First-principles data

| compound | space group | case | theory | remark | result |
|---|---|---|---|---|---|
| 4H-SiC | P63mc | Ta on Si's site, on the 2a site with 4 C neighbours at a mean 1.88 Å | DD-RSH-CAM | a lower state may be missing; a further charge may be stable | most positive stable charge 1 e; lowest stable charge state q -1 e |
| gaseous InCl2I | - | name: dichloroiodoindium | B2GP-PLYP-D3(BJ)//ωB97X-D3(BJ) | not checked against measurements | ionisation energy (vertical) 10.19 eV; adiabatic ionization potential 9.68 eV; adiabatic electron affinity 2.41 eV |
| fluorinated α-Al$_2$O$_3$(0001) with 15.3×10¹⁴ F/cm² | - | ligand transfer F* + AlCl(CH3)2 → CH3* + AlFCl(CH3), which hands CH3 to a top Al atom (originally bonded to 3 O and 3 F), lateral cell area of 1.37 nm² | r²SCAN+rVV10 | - | ZPE correction to E$_a$ (from the adsorbed state) 0.01 eV; ZPE correction to E$_{TS}$ (referenced to separated reactants) 0.04 eV; ZPE correction to E$_{ads}$ before reaction 0.03 eV |
| gaseous ReO3 | - | name: rhenium trioxide | B2GP-PLYP-D3(BJ)//ωB97X-D3(BJ) | - | ionisation energy (vertical) 10.87 eV |